First-principles data

Q: What does harmonic transition-state theory on optB88-vdW//rev-vdW-DF2 give for CH<sub>3</sub>CH<sub>2</sub>OH* decomposition to CH<sub>2</sub>CH<sub>2</sub>OH* + H* over Mo(110) in the presence of coadsorbed ethylcyclopentadienyl (EtCp) at 2.3 nm⁻² (1.75 nm² surface supercell) (remark: the same calculation in rev-vdW-DF2 missed its lab check on clean surfaces' barriers)?
A: The log10 of the forward rate coefficient in s⁻¹ at 200 °C is 2.8, the log10 of the forward rate coefficient in s⁻¹ at 300 °C is 4.2, the log10 of the forward rate coefficient in s⁻¹ at 400 °C is 5.3, the log10 of the backward rate constant in site⁻¹ s⁻¹ at 300 °C and unit coverages is 4.9 and the log10(reaction probability per collision from the gas) at 300 °C, site blocking by the layer ignored is -6.9.